Simulation summary

compound  space group  theory  RI (long-wavelength limit)  ε<sub>inf</sub>  RI at 589 nm  long-wavelength Δn  birefringence at 589 nm  optical absorption edge at 1 μm⁻¹ (direct transitions only) [eV]
Ba2LaInSe4  P2/m  r²SCAN+rVV10 shifted to the HSE06 gap  2.59  6.73  2.95  0.159  0.288  1.83